DFT results

B3LYP-D4/C-PCM with no outer waters gives aqueous [La(H3SiO4)2(H2O)6]⁺ (square antiprismatic, singlet, ligand bound by 2 O, protonated at O ×6; ligand, in any protonation state: silicate) a length of the shortest bond between La and the ligand's O of 2.420 angstrom, a longest La–O_L bond length of 2.483 angstrom, a shortest lanthanum–water bond length of 2.662 angstrom and a longest La–OH2 bond length of 2.707 angstrom.